Calculated properties

MoCoS2Se2, 2D form, +1.5% in-plane uniaxial strain perpendicular to the shortest lattice vector by PBE → density of states N(E) averaged over approximately E_F ± 0.2 eV 0.531 states/eV per atom, spin polarization around the Fermi energy 61.45 %, maximum atom-resolved spin moment 0.781 μ_B, strain energy per atom 1.316 meV per atom, uniaxial stress as force per unit width (positive for tension) 0.987 N/m
Rh2CdO4 in Fd-3m, #227 by PBEsol → m_h* (harmonic average over directions) 2.416 m0
TaHfS2Se2 in P3m1, #156 by PBE+D3(BJ) → atomic volume 21.3 Å³/atom
In3NAs2 in Imm2, #44, biaxially strained by +3% in the (001) plane by PW91 → atomic volume 24.6 Å³/atom
Ga2Al3N5 in R3m, +4.5% shear strain between [11-20] and [1-100] by PBEsol → ⟨d_NN⟩ 1.896 Å, shortest bond length from Al to its first coordination sphere 1.887 Å, maximum first-shell Al–neighbour separation r_max 1.925 Å
HgCdSSe in R3m, #160, uniaxial [0001] strain of +1.6% by PET-OMAD-S (machine-learned potential) → atomic volume 26.9 Å³/atom
ScGe2SbTe5 in P3m1, #156 by rev-vdW-DF2 → cell length a 4.215 Å, unit-cell parameter c 17.06 Å, calculated density 6.010 g/cm³, ⟨d_NN⟩ 2.932 Å
Bi2SeTe2, 2D form, +2% in-plane uniaxial strain perpendicular to the shortest lattice vector by CHGNet 0.3.0+D3(BJ) (machine-learned potential) → strain energy per atom 0.247 meV per atom, uniaxial stress as force per unit width (positive for tension) 0.136 N/m